{"formula": "wurtzite Al0.67Sc0.33N with Ga on 8.33% of the cation sites", "case": "stress-free, one quasi-random Al28Sc16Ga4N48 cell", "xc": "r2SCAN+rVV10", "mean Born effective charge of N, ⊥ c [e]": -2.76, "mean Z*_33 of N (3 ∥ c) [e]": -2.93}
{"formula": "Ni(PF₃)₃* → Ni(PF₃)₂* + PF₃* on Al/Ni-terminated NiAl(110)", "xc": "r2SCAN+rVV10//rev-vdW-DF2", "remark": "this method puts whole depositions too far uphill", "reaction energy for separately adsorbed reactants and products [eV]": -0.39}
{"formula": "bare monoclinic HfO2(-111)", "case": "reaction Hf(tfac)4* + 4 H* (on O) → Hf vacancy holding 4 H + Hf(tfac)4(g) (tfac = trifluoroacetylacetonate) at a top Hf atom (originally bonded to 6 O), 1.31 nm² cell", "xc": "HSE06-D3(BJ)//r2SCAN+rVV10", "remark": "not checked against measurements; a state may be metastable; crowded by its periodic images", "energy required for desorption of the etch product [eV]": 4.70}
{"formula": "amorphous SiO₂ surface at a coverage of 4.1 OH per nm²", "case": "O atom (in C3H9O3Si; bonded to C and Si; one of 2 alike) of the adsorbed product of the step O-H* + SiPh(OMe)3 → O-Si(OMe)3* + C6H6, adsorption density 0.69 nm⁻²", "xc": "r2SCAN+rVV10", "remark": "one small patch, and a learned potential made the glass; the surface is metastable, as it has a lower form; the product may have lower forms", "d_O-C [Å]": 1.43, "d_O-Si [Å]": 1.61, "z − z(top heavy atom of the adsorbate-free surface) [Å]": 1.4}
{"formula": "vitreous Si₃N₄", "case": "one Kr atom", "xc": "r2SCAN on r2SCAN+rVV10 geometries", "remark": "not checked against measurements; a learned potential made the glass", "median lowest-site insertion energy E_ins (5 cells, free-gas reference, negative = bound) [eV]": 2.26}
{"formula": "amorphous-phase InGaZnO₄", "case": "O atom (bonded to 2 In and 1 Ga; 2.86 Å from the defect) at an O vacancy holding one H (charge -1; as H on metal; the missing O was bonded to 2 Ga and 1 Zn; nearest metals In at 2.0 Å, In at 2.1 Å, In at 2.4 Å, Ga at 2.8 Å and Ga at 3.5 Å)", "xc": "HSE06 on r2SCAN geometries", "remark": "such values missed their lab check; a learned potential made the glass; it may ionize in a larger cell; metals trap two of the electrons, and in HSE06 such forms are almost never as stable as charge +1", "C_Q (e²qQ/h) of ¹⁷O [MHz]": -4.87}
{"formula": "amorphous In-Ga-Zn oxide (In:Ga:Zn = 3:2:1)", "case": "In atom (with a share of the trapped electrons; neighbours O at 2.04, 2.21, 2.39 and 2.39 Å; H at 1.89 Å; nearest metal Ga at 2.68 Å; 1.74 Å from the defect) at an O vacancy holding one H (charge -1; as H on metal; the missing O was bonded to 3 In and 1 Ga; nearest metals Ga at 1.6 Å, In at 1.7 Å, In at 2.3 Å, In at 2.5 Å and Ga at 3.7 Å)", "xc": "r2SCAN", "remark": "a learned potential made the glass; it may ionize in a larger cell; metals trap two of the electrons, and in HSE06 such forms are almost never as stable as charge +1", "Δn_s in the atomic sphere relative to the same atom without the defect": 0.07}
{"formula": "diamond-cubic Ge", "sg": "Fd3̄m", "case": "point defect N_Ge, at the measured lattice, charge 0, spin 1/2, about C3v symmetry, nucleus: Ge with 4 Ge at 2.45 to 2.48 Å, 4.21 Å from the atom with the most spin, mean of 6 alike", "xc": "HSE06", "remark": "probably depends on the cell's size; sensitive to the k-mesh; rough, as it's sensitive to the k-mesh; the isotropic part lacks core polarization", "isotropic hyperfine coupling A_iso of the ⁷³Ge nucleus [MHz]": -14.2, "b(⁷³Ge) (hyperfine tensor with A∥ = a + 2b) [MHz]": -0.61}
{"formula": "amorphous HfO₂ surface at a coverage of 6.7 OH per nm²", "case": "Hf atom (bonded to 3 N and 5 C, and to O of the surface) of intact adsorbed HfCp(NMe2)3, adsorption density 0.84 nm⁻²", "xc": "HSE06 ΔSCF on r2SCAN+rVV10 geometries", "remark": "not checked against measurements; one small patch, and a learned potential made the glass; at best metastable, as a reacted form is lower; a bond of the surface opens; less sure for a transition metal in a compound", "shift in Hf 4f7/2 binding energy from that of Hf bound to 3 N and 5 C in tris(dimethylamido)cyclopentadienylhafnium vapour [eV]": 0.23}
{"formula": "As-doped Si₃Ge (P-4m2, 0.694% of Si sites substituted, 2.5×10²⁰ cm⁻³)", "case": "ordered alloy, periodic array of neutral dopants, site beside 2 Si and 2 Ge, at the undoped r2SCAN lattice, site symmetry mm2, no spin-orbit coupling", "xc": "r2SCAN", "remark": "not checked against measurements; another form is close in energy, and other methods may prefer it", "scattering potential of the dopant for conduction electrons (product of cell volume and r.m.s. matrix element, wave vector change 0.38 Å⁻¹, 0.18 eV from the band edge) [eV Å³]": 45}
{"formula": "amorphous indium gallium zinc oxide with an atomic ratio of In:Ga:Zn = 10:1:1", "case": "In atom (bonded to 7 O; to 6 O without the defect; 3.61 Å from the defect) at interstitial H (charge +1; as a hydroxyl; nearest metals In at 2.6 Å, In at 2.7 Å, In at 2.8 Å, Ga at 3.0 Å and In at 3.2 Å)", "xc": "r2SCAN", "remark": "not checked against measurements; a learned potential made the glass; without the cell's charged background, about 0.2 eV higher per unit of positive charge; with the core hole its sign may differ", "initial-state chemical shift of the In 1s binding energy from its mean in the defect-free film [eV]": -0.07, "initial-state contribution to the In 1s binding energy shift, referenced to the same atom with no defect present [eV]": 0.11}
{"formula": "Mg/Si co-doped zinc-blende AlN (25% Mg and 25% Si, as fractions of cation sites)", "case": "zero stress, one Al₂₄Mg₁₂Si₁₂N₄₈ special quasirandom structure (SQS)", "xc": "HSE06 on r2SCAN+rVV10 geometries", "remark": "this method missed its lab check", "calculated E_g (counting any defect levels) [eV]": 3.33}
{"formula": "splitting of a free TaF₅(OH₂) molecule into neutral TaF₄(OH₂) and F fragments", "xc": "ωB97M-V//ωB97X-D3(BJ)", "remark": "not checked against measurements", "bond dissociation energy at 0 K [eV]": 6.22}
{"formula": "4H-SiC", "case": "nearest-neighbor Oᵢ–V_Si pair, 4H polytype, charge +1, spin 1/2, on the hexagonal site of Si, about Cs symmetry, nucleus: C with 3 Si at 1.84 Å, with the most spin", "xc": "PBEsol on HSE06 geometries", "remark": "a lower, rearranged state exists", "¹³C isotropic hyperfine parameter a_iso [MHz]": 69.8, "axial component b of the carbon-13 hyperfine tensor (A∥ = a + 2b) [MHz]": 53.3, "site spin magnetisation (Voronoi-cell integration) [electrons]": 0.601}
{"formula": "a shorted capacitor of polar (Pca21) ZrO2 (111) between W(111) electrodes", "case": "6 cation planes thick, bcc W strained to fit the film, abrupt single-domain model, polarization counted from cubic fluorite", "xc": "PBEsol with a finer k-mesh on r2SCAN+rVV10 geometries", "remark": "the same calculation in r2SCAN+rVV10 missed its lab check; the electrode is strained by up to 7.2%; includes any change in the interface's bonding", "switching-induced shift of the electron injection barrier (P away from minus toward the electrode) [eV]": -0.15}
{"formula": "interstitial H near the Si(110)/SiO₂ interface", "case": "1.5 Å into Si from interface 1, 2 Si bonds at q = +1, 1 Si bonds at q = -1", "xc": "TASK", "remark": "one site in one model; its depth differs with its charge; the same calculation in HSE06 missed its lab check", "U_eff (q = 0) [eV]": -0.62}
{"formula": "amorphous In-Zn-O with In:Zn = 1:3", "case": "Zn atom (bonded to 4 O; 3.76 Å from the defect) at interstitial H (charge +1; as a hydroxyl; nearest metals Zn at 2.4 Å, Zn at 2.4 Å, Zn at 2.4 Å, In at 2.5 Å and In at 2.7 Å)", "xc": "LAK on r2SCAN geometries", "remark": "such values missed their lab check; a learned potential made the glass", "electric quadrupole interaction constant C_Q(⁶⁷Zn) [MHz]": -17.9}
{"formula": "a 5-layer stack of WS2 in AbA BcB AbA CaC AcA stacking", "case": "sites lettered from the bottom, anions in capitals", "xc": "rev-vdW-DF2", "remark": "not checked against measurements", "lattice parameter fixed to that of the isolated monolayer [Å]": 3.170, "interlayer binding energy per interface [meV/Å²]": 22.63, "electrostatic potential offset between vacuum plateaus (top minus bottom) [mV]": 61.3, "2D sheet polarization normal to the plane (positive toward the top) [pC/m]": 0.543}
{"formula": "gas-phase abstraction Cu(acac)2 + H → Cu(CH3C(O)CHC(CH2)O)(acac) + H2", "case": "acac: acetylacetonate", "xc": "PW6B95-D3(BJ)//ωB97X-D3(BJ)", "remark": "the same calculation in ωB97M-V missed its lab check on activation energies", "transition-state enthalpy relative to the separated reactants at 298 K for the triplet pathway [kJ/mol]": 19.0}
{"formula": "gaseous Cd2Cl4 in the saturated vapor over solid CdCl2", "case": "layered structure, space group R-3m, 1 formula unit per primitive cell", "xc": "rev-vdW-DF2", "remark": "this method missed its lab check on differences between like compounds; melting and decomposition are ignored; this functional's sublimation energies depend on the pseudopotentials", "y_i at T_sat(1 Torr)": 0.0018}
{"formula": "Al1 Sb1", "sg": "F4̄3m", "case": "point defect C_Al, q = +1, defect density 1×10²⁰ cm⁻³, without phonon-carrier scattering", "xc": "r2SCAN + T-matrix and Boltzmann transport", "remark": "this method missed its lab check on dopants that give free carriers; the defect's scattering is probably a little low", "defect contribution to the mean phonon scattering rate at 0.5 THz [ns⁻¹]": 0.017, "defect contribution to the mean phonon scattering rate at 1 THz [ns⁻¹]": 0.49, "defect contribution to the mean phonon scattering rate at 1.5 THz [ns⁻¹]": 9.4, "defect contribution to the mean phonon scattering rate at 2 THz [ns⁻¹]": 49, "defect contribution to the mean phonon scattering rate at 3 THz [ns⁻¹]": 89}
{"formula": "layer of Al adatoms on the (111) surface of Ir", "case": "lateral cell area: 1.03 nm²", "xc": "r2SCAN+rVV10//rev-vdW-DF2", "remark": "not checked against measurements", "mean energy of formation per adsorbate from Al(s) at 13.6 per nm² [eV]": -1.23, "mean energy of formation per adsorbate from Al(s) at 15.5 per nm² [eV]": -1.12}
{"formula": "the reaction CHNH* → CH* + NH* on Si-terminated PtSi(011) (axes b < a < c)", "xc": "RPBE//rev-vdW-DF2", "remark": "not checked against measurements; the surface itself rearranges", "reaction energy for separately adsorbed reactants and products [eV]": 0.86}
{"formula": "gaseous WCp(CO)2", "case": "name: dicarbonyl(cyclopentadienyl)tungsten", "xc": "ωB97X-D3(BJ)", "remark": "a ground state's spin is unsure", "Hirshfeld charge of the tungsten atom [e]": 0.19, "total Hirshfeld charge of the cyclopentadienyl group [e]": 0.04, "net Hirshfeld charge of each carbonyl (CO) ligand [e]": -0.12, "W Hirshfeld spin population": 2.12, "Hirshfeld spin density on the cyclopentadienyl ligand": 0.23, "Hirshfeld-integrated spin density on each CO fragment": 0.33}
{"formula": "substitutional N on an O site with added H near the amorphous HfO₂/amorphous InGaZn₄O₇ interface", "case": "at a depth of 0.5 Å in amorphous InGaZn₄O₇ from interface 1", "xc": "TASK", "remark": "one site in one model; shallow levels aren't counted; the passivant doesn't stay bonded at the defect; a nearby site is lower; a lower state of another sort isn't counted; includes a wider rearrangement of the stack; its depth differs with its charge", "stable charge state at the VBM of amorphous InGaZn₄O₇ [e]": 4, "stable defect charge for the Fermi level at the bottom of the conduction band of amorphous InGaZn₄O₇ [e]": 0.00}
{"formula": "the second transition state in the aqueous cleavage of the Si-O bond of Si(OH)2F-OSi(OH)3 (a cluster model of SiO2) by HCl", "case": "3 further explicit waters, etchant at 1 mol/L, its parts already together, associative path; at this point: Si-O breaks", "xc": "B3LYP-D4/C-PCM", "distance between the central Si and the leaving O [Å]": 2.219, "magnitude of the imaginary wavenumber [1/cm]": 138}
{"formula": "gaseous Si(OMe)3(OPh)⁺", "case": "doublet, cation of: trimethoxy(phenoxy)silane", "xc": "ωB97X-D3(BJ)", "min. Si-O distance (centre to ligand) [Å]": 1.597, "maximum Si–O distance (central atom to ligand) [Å]": 1.737, "smallest ∠(O–Si–O) [deg]": 100, "θ_max(O–Si–O) [deg]": 118}
{"formula": "dissociation of adsorbed CH₃CH₂OH into adsorbed CH₃CH₂O and H on Ru(0001) at an EtCp precoverage of 1.9 nm⁻²", "case": "lateral cell area: 1.59 nm²", "xc": "RPBE//rev-vdW-DF2", "remark": "any barrier to entering the layer is left out", "apparent activation barrier, referenced to the gas-phase reactant [eV]": 1.03}
{"formula": "loss of one H atom from adsorbed Hf(NH₂)I₄ to the Hf/N-terminated HfN(100) surface, leaving Hf(NH)I₄* and H*", "xc": "r2SCAN+rVV10//rev-vdW-DF2", "remark": "this method puts whole depositions too far uphill; the program warned about an electronic state", "reaction energy for separately adsorbed reactants and products [eV]": -0.48}
{"formula": "gas-phase dissociation Ti(NHMe)(OMe)3 → Ti(NHMe)(OMe)2 + OCH3", "xc": "ωB97M-V//ωB97X-D3(BJ)", "remark": "not checked against measurements", "bond dissociation energy at 0 K [eV]": 3.89}
{"formula": "wurtzite AlN", "sg": "P63mc", "case": "P on Al's site, charge -2", "xc": "r2SCAN", "average Bader charge of 2 Al atoms 3.2 Å from the defect center [e]": 2.40, "average Bader charge of 3 N atoms 3.2 Å from the defect center [e]": -2.40, "average Bader charge of 3 Al atoms 3.6 Å from the defect center [e]": 2.40, "Al Bader charge (one atom, 4.6 Å from the defect center) [e]": 2.42, "average Bader charge of 2 N atoms 4.7 Å from the defect center [e]": -2.40, "N Bader charge (one atom, 5.0 Å from the defect center) [e]": -2.40}
{"formula": "NH₂NH* → NHNH* + H* on the Mo/N-terminated β-Mo₂N(001) surface", "xc": "r2SCAN+rVV10//rev-vdW-DF2", "remark": "not checked against measurements", "reaction energy for separately adsorbed reactants and products [eV]": -0.69}